[r2SCAN+D3(BJ)-ATM] AlBGaN3 (Cmc21), neutral nitrogen vacancy (site 1 of 3), 24 atoms per supercell, pure elements as reference: defect formation energy = 5.11 eV
[PBEsol] Ba2PbB6O12 (R-3), neutral Pb interstitial, 42-atom cell, from the pure elements: defect formation energy = 2.63 eV
[SevenNet-0 (machine-learned potential)] SnPt2O6, neutral O vacancy (next to 3 Pt) in a sheet, 27-atom cell, from the pure elements: defect formation energy = 2.08 eV
[HSE06] Au2RhSc (P4/mmm), neutral gold antisite on the scandium site, 32 atoms per supercell, pure elements as reference (remark: doubtful: it includes the strain energy of another functional's geometry): defect formation energy = 3.31 eV
[HSE06] AgO7ScV2 (C2), neutral oxygen vacancy (site 1 of 4), 33 atoms per supercell, pure elements as reference (remark: doubtful: it includes the strain energy of another functional's geometry): defect formation energy = 4.57 eV
[r²SCAN] CaCoAsO4F (C2/c), neutral Ca vacancy, 32-atom cell, from the pure elements: defect formation energy = 7.85 eV
[PBEsol] AgAl3Ni2 (P4/mmm), neutral nitrogen interstitial defect, 24 atoms per supercell, pure elements as reference (remark: doubtful): defect formation energy = 1.09 eV
[rev-vdW-DF2] ordered Hf0.25Zr0.75Se2 (R-3m), neutral hafnium antisite on the zirconium site, 24 atoms per supercell, pure elements as reference (remark: doubtful: it includes the strain energy of another functional's geometry): defect formation energy = -0.05 eV
[r2SCAN+SOC] In2S2Se, neutral selenium vacancy in a sheet, 35 atoms per supercell, pure elements as reference (remark: doubtful: it includes the strain energy of another functional's geometry): defect formation energy = 1.91 eV
[GAM] ordered In0.375Ga0.125Al0.5As (Pm), neutral indium antisite on the aluminum site (site 2 of 4), 32 atoms per supercell, pure elements as reference (remark: doubtful: it includes the strain energy of another functional's geometry): defect formation energy = -0.21 eV
[GAM] Hf2S8TaZr (P2/m), neutral zirconium antisite on the hafnium site (site 1 of 2), 24 atoms per supercell, pure elements as reference (remark: doubtful: it includes the strain energy of another functional's geometry): defect formation energy = 0.08 eV
[rev-vdW-DF2] Al3IrPd2Y3 (P31m), neutral yttrium antisite on the aluminum site, 27 atoms per supercell, pure elements as reference (remark: doubtful: it includes the strain energy of another functional's geometry): defect formation energy = 1.13 eV
[r²SCAN] ordered Cd0.6Zn0.4S0.4Te0.6 (Cm), neutral sulfur vacancy (next to 3 Cd and 1 Zn), 30 atoms per supercell, pure elements as reference: defect formation energy = 3.31 eV
[PBEsol] In5MgSe8 (I-4m2), neutral indium vacancy (4-fold site), 28 atoms per supercell, pure elements as reference: defect formation energy = 1.15 eV
[optPBE-vdW] Cl6GeK2 (I4/m), neutral potassium vacancy, 36 atoms per supercell, pure elements as reference (remark: doubtful: it includes the strain energy of another functional's geometry): defect formation energy = 5.42 eV
[HSE06] Cs2Li2Se4Th (C2/m), neutral selenium vacancy (3-fold site), 27 atoms per supercell, pure elements as reference (remark: doubtful: it includes the strain energy of another functional's geometry): defect formation energy = 4.97 eV
[HSE06] Ca2Ga3HfPt4 (P-4m2), neutral platinum vacancy (site 2 of 3), 30 atoms per supercell, pure elements as reference (remark: doubtful: it includes the strain energy of another functional's geometry): defect formation energy = 2.11 eV
[LDA] ordered Cd0.5Hg0.5S0.5Te0.5 (R3m), neutral cadmium antisite on the mercury site (next to 3 S and 1 Te), 32 atoms per supercell, pure elements as reference (remark: doubtful: it includes the strain energy of another functional's geometry): defect formation energy = -0.66 eV
[LDA] ZrSi2C3 (Pmm2), neutral C vacancy (site 3 of 4), 48-atom cell, from the pure elements (remark: doubtful: it includes the strain energy of another functional's geometry): defect formation energy = -0.08 eV
[r²SCAN] ordered YSc1.5Al0.5N3 (C2), neutral aluminum vacancy, 48 atoms per supercell, pure elements as reference: defect formation energy = 7.01 eV
[SevenNet-0 (machine-learned potential)] O8Ru3Ti (P2/m), neutral ruthenium vacancy (site 1 of 2), 48 atoms per supercell, pure elements as reference: defect formation energy = 2.51 eV
[r2SCAN+SOC] Ru4Sn4Sr3 (I-42m), neutral ruthenium vacancy, 33 atoms per supercell, pure elements as reference (remark: doubtful: it includes the strain energy of another functional's geometry): defect formation energy = 0.80 eV
[MACE-MPA-0 (machine-learned potential)] Au7CuSn8 (P-3m1), neutral gold antisite on the tin site (site 3 of 4), 48 atoms per supercell, pure elements as reference: defect formation energy = 0.58 eV
[HSE06] C2O6RbTl (R-3), neutral interstitial thallium, 30 atoms per supercell, pure elements as reference: defect formation energy = 1.50 eV
[HSE06] Cr5V3 (Cmmm), neutral chromium vacancy (site 1 of 3), 32-site supercell, μ_V at the V-rich limit (remark: doubtful: it includes the strain energy of another functional's geometry): defect formation energy = 4.32 eV
[rMS-RPBEl] PSSc4Se2 (P2/m), neutral phosphorus antisite on the selenium site (site 1 of 2), 32 atoms per supercell, pure elements as reference (remark: doubtful: it includes the strain energy of another functional's geometry): defect formation energy = -0.08 eV
[optPBE-vdW] AgCu3In (P-1), neutral copper vacancy (site 3 of 4), 30 atoms per supercell, pure elements as reference (remark: doubtful: it includes the strain energy of another functional's geometry): defect formation energy = 0.30 eV
[r²SCAN] SrAlSi2 (P-3m1), neutral Sr vacancy, 32-atom cell, from the pure elements: defect formation energy = 3.22 eV
[PBEsol+D3(BJ)] TeBr4 (P-1), neutral Te interstitial, 30-atom cell, Br-rich (remark: doubtful: it includes the strain energy of another functional's geometry): defect formation energy = 3.96 eV
[r2SCAN+SOC] Al2Ga3N2P3 (I-4m2), neutral interstitial gallium, 50 atoms per supercell, pure elements as reference (remark: doubtful: it includes the strain energy of another functional's geometry): defect formation energy = 2.59 eV
[MACE-MPA-0 (machine-learned potential)] CaCuScSe3 (P21/m), neutral scandium vacancy, 24 atoms per supercell, pure elements as reference: defect formation energy = 5.18 eV
[r2SCAN+rVV10] PSb2Sc6 (P-62m), neutral interstitial scandium, 27 atoms per supercell, pure elements as reference: defect formation energy = 3.51 eV